Computed values

Within r2SCAN, Cu3As (space group Pmmn, no. 59) is found to have a magnetic moment of 0.00 μB/atom.
Ta3Al5La2Sr6O24 (space group R-3m, no. 166) was studied in r2SCAN with the gap of HSE06, with independent particles, where its maximum principal long-wavelength index of refraction equals 1.98 and its single-oscillator energy E_0 equals 10.1 eV.
MoAlO4 (space group C2/m, no. 12) was studied in HSE06, where its theoretical E_g (direct) equals 2.24 eV, its crystal density equals 5.31 g/cc and its decomposition energy (negative if stable) equals 23 meV per atom.
Within r2SCAN, Ir3HoO6 (space group C2/m, no. 12) is found to have a formation energy per atom of -1.38 eV/atom.
Within r2SCAN, HgCsSb (space group Pbca, no. 61) is found to have a crystal density of 6.29 g/cc, a decomposition energy (negative if stable) of 66 meV per atom and a cohesive energy of 1.65 eV/atom.
PdNi3Si4 (space group Pm, no. 6) was studied in r2SCAN, where its electrical resistivity due to phonon scattering at 300 K in the direction of highest conductivity, calculated with r²SCAN equals 11.37 μΩ·cm, its ρ_max/ρ_min over crystal directions in r2SCAN equals 1.23, its ρ_ph(77 K) from Ziman's formula with r2SCAN equals 1.59 μΩ·cm, its r2SCAN relative temperature coefficient of the electron-phonon resistivity, d(ln ρ)/dT, at 300 K equals 0.383 % per K, its Drude mean free time of electrons at 300 K from the r2SCAN functional equals 14.7 fs and its plasma energy ħω_p (r2SCAN) equals 5.13 eV.
Within r2SCAN, PdSe2 (space group Pnnm, no. 58) is found to have a magnetic moment of 0.00 μB/atom.
Within r2SCAN, AgMgP (space group P-43m, no. 215) is found to have a crystal density of 4.99 g/cc, a decomposition energy (negative if stable) of 154 meV per atom and a cohesive energy of 2.98 eV/atom.
The (021) surface of ZnGeAsP (space group Cc) was studied in r2SCAN (remark: may be polar), where its γ_surf equals 0.92 J/m2.
Within anisotropic Eliashberg theory in r2SCAN, AlLi (space group Pmma, no. 51) (spin-orbit: if heavy) is found to have a r2SCAN superconducting critical temperature from the anisotropic Eliashberg equations with any spin–orbit coupling (SOC) correction applied of 0.0 K.
Within PBEsol, the Pd2BaGe2 (102) surface (space group I4/mmm, no. 139) is found to have a γ_surf of 0.82 J/m2.
Na2KP9 (space group P1, no. 1) (temperature: 300) was studied in Boltzmann equation in r2SCAN, where its average phonon linewidth-to-frequency ratio at 300 K from the Boltzmann transport equation with r2SCAN equals 15.50 %.